Simulation summary

When C3N4 [P-6m2] is calculated with r2SCAN+rVV10 with independent particles and HSE06's gap, the electronic permittivity by independent particles is 4.11, the limiting solar efficiency of a film 500 nm thick is 3.7 % and the absorption coefficient at 589 nm is 0.00 per μm.
We ran r2SCAN+rVV10 with independent particles and HSE06's gap on WOSCl [C2] (gap: HSE06, wavelength: 589, thickness: 500) and found that its electronic permittivity by independent particles is 6.57.